Calculated properties

Within DFT-LDA, Li2YSbTe2Se2 in P2/m (remark: doubtful: the cell and its end members may not have kept one structure) is found to have an energy relative to the composition-weighted average of Li2YSbTe4 and Li2YSbSe4 in their P2/m forms of 46.39 meV atom⁻¹.